transition-state theory on r2SCAN+rVV10 predicts that the reaction O-[C3H9Si]* + Ru(EtCp)2 → O-Ru(EtCp)* + [C3H9Si]EtCp (Ru(EtCp)2 = bis(ethylcyclopentadienyl)ruthenium) at a full inhibitor layer of (dimethylamino)trimethylsilane (bound by SiMe3(NMe2) + H* → SiC3H9* + C2H7N; 2.0 per nm²), less one molecule per cell, on OH/NH-covered β-Si3N4(0001), with 6.0 OH nm⁻² and 6.0 NH nm⁻² (1.50 nm² supercell, gas pressure 10 Pa) (remark: not checked against measurements; from a constrained structure, not a true saddle; the final products' energy is unknown; the slab has a lower form; with estimated vibrations) has a log10 of the net rate per site in s⁻¹, ignoring competing reactions (150 °C) of -57.7, a log10 of the net rate per site in s⁻¹, ignoring competing reactions (250 °C) of -46.9 and a log10 of the net rate per site in s⁻¹, ignoring competing reactions (350 °C) of -39.6.

LC-ωPBE-D3(BJ)/SMD//B3LYP-D4 predicts that the aqueous cleavage of the Ge-H bond of Ge(GeH3)(OH)2-H (a cluster model of germanium) by water (3 further explicit waters, in pure water, associative path) (remark: this method missed its lab check; in ωB97M-V/SMD it lies below a neighboring minimum, so is no barrier from that side) has a Gibbs energy of the first transition state relative to the separated reactants (Ge-O forms and 2 H transfers, 25 °C) of 92.2 kJ/mol.

r2SCAN-D4//ωB97X-D3(BJ) gives the gas-phase dissociative ionization e⁻ + Sn(OtBu) → Sn⁺ + OtBu + 2 e⁻ (remark: not checked against measurements) a thermochemical threshold energy at 0 K of 10.42 eV.

ωB97M-V//r2SCAN+rVV10 predicts that Ti(NMe2)4 adsorbed on fluorinated monoclinic ZrO2(-111), with 18.0 F per nm² (non-dissociative adsorption, θ = 0.75 nm⁻²) (remark: not checked against measurements; the surface is metastable, as it has a lower form; a bond of the surface opens) has an adsorption energy (negative if bound) of -1.31 eV.

ωB97M-V//ωB97X-D3(BJ) gives the gas-phase ion-pair formation e⁻ + ZnCl2(C2H4) → ZnCl2⁻ + C2H4⁺ + e⁻ (remark: not checked against measurements) a thermochemical threshold energy at 0 K of 9.47 eV.

transition-state theory on PBEsol predicts that a single Ru adatom at a B step (with a triangular microfacet), with Sn in every third site of its edge, of Ru(0001) (remark: the same calculation in r2SCAN+rVV10 missed its lab check on barriers; functionals disagree on its spin; the added element's arrangement is assumed) has a rate per path of hopping on the terrace (25 °C) of 0.0013 s⁻¹, a rate per path of hopping on the terrace (100 °C) of 1.7 s⁻¹, a rate per path of hopping on the terrace (250 °C) of 5700 s⁻¹ and a rate per path of hopping on the terrace (400 °C) of 520000 s⁻¹.

ωB97M-V/SMD//B3LYP-D4 predicts that hydrolysis of the Si-O bond in SiF3-OB(OH)2 (a borosilicate glass cluster model) by water in aqueous solution (in neat water with 3 additional explicit waters, associative route) (remark: this method missed its lab check) has a Gibbs energy of the reactant complex relative to the separated reactants (25 °C) of 12.0 kJ/mol, a Gibbs energy of the first transition state relative to the separated reactants (Si-O forms, 25 °C) of 28.6 kJ/mol, a Gibbs energy of the first intermediate relative to the separated reactants (adduct, 25 °C) of 6.8 kJ/mol, a Gibbs energy of the second intermediate relative to the separated reactants (adduct, 25 °C) of 3.7 kJ/mol, a Gibbs energy of the third transition state relative to the separated reactants (H transfer, 25 °C) of 20.0 kJ/mol and a Gibbs energy of the third intermediate relative to the separated reactants (adduct, 25 °C) of 16.4 kJ/mol.

ωB97M-V//ωB97X-D3(BJ) predicts that dissociative electron ionisation of an isolated AsO2Br molecule giving neutral AsOBr, O⁺ and 2 outgoing electrons (remark: not checked against measurements) has a thermochemical threshold energy at 0 K of 16.51 eV.

rev-vdW-DF2 predicts that solid Ir(C5H6ClO2)3 (C5H6ClO2 has SMILES CC(=O)C(Cl)=C(C)[O-]) (hypothetical C2/c molecular crystal with 2 formula units in the primitive cell, packing taken from the Fe analog) has a density of 2.157 g/cm³ and a lattice constant along the unique axis of 9.340 Å.

PBE0-D3(BJ)//ωB97X-D3(BJ) predicts that dissociative electron capture by gaseous IrO2F to give IrO2⁻ and atomic fluorine (remark: not checked against measurements) has a thermochemical threshold energy at 0 K of 0.55 eV.

ωB97X-D3(BJ) predicts that gaseous CH2=C=CH2⁺ (doublet, cation of: allene) has a zero-point energy of 1.440 eV, a lowest harmonic wavenumber of 325 cm-1 and a highest harmonic wavenumber of 3204 cm-1.

r2SCAN+rVV10 gives the etch step (*Si)2SiF2 + HF(g) + HF(g) → (*Si)SiF3 + *SiH + HF(g) (HF breaking the Si-Si back bond, with a second HF as the proton's relay; once the site has reacted with 1 HF) on mono-H-terminated Si(100)-(2×1) (one H bonded to each dimer atom) (A = 1.18 nm² per surface cell) a zero-point correction to the co-adsorption energy of both molecules before reaction of 0.14 eV.

DFT (PBEsol) predicts that wurtzite ZnO with Mg on 33.3% of the cation sites ((0001) film at +1% biaxial strain, one quasi-random Zn32Mg16O48 cell) (remark: the same calculation in r2SCAN+rVV10 missed its lab check) has an optical permittivity perpendicular to c of 4.12 and an optical permittivity along c of 4.19.

r2SCAN meta-GGA predicts that an O atom (bonded to 2 Ga and 1 Zn; 1.88 Å from the defect) at an O vacancy holding two H (charge +2; as one H on metal and a hydroxyl; the missing O was bonded to 2 Ga and 1 Zn; nearest metals Ga at 1.7 Å, Ga at 2.1 Å, Zn at 2.2 Å, Zn at 3.3 Å and Zn at 3.5 Å) in amorphous GaZnO_x (Ga/Zn = 1/1) (remark: not checked against measurements; a learned potential made the glass; without the cell's charged background, about 0.2 eV higher per unit of positive charge; with the core hole its sign may differ) has an initial-state O 1s binding-energy shift (relative to its element's mean in the defect-free film) of 0.42 eV and an initial-state O 1s binding-energy shift (relative to the same atom without the defect) of 0.35 eV.

transition-state theory on rev-vdW-DF2//r2SCAN+rVV10 predicts that Mo(C6H6)2 adsorbed on a full inhibitor layer of acetylacetone (enol) (bound by Hacac → C5H7O2* + ½ H2; 3.3 per nm²), less one molecule per cell, on Mo(110) (clean surface) (1.54 nm² supercell, gas pressure 10 Pa) (remark: not checked against measurements; a structure isn't fully relaxed; with estimated vibrations) has a log10 of the equilibrium fractional coverage by the intact molecule, ignoring reactions (250 °C) of -6.8.

DFT-LDA gives AlN (wurtzite, P6_3mc) ((0001) growth plane, -3% biaxial strain) (remark: the same calculation in HSE06 missed its lab check) a calculated band gap of 4.72 eV.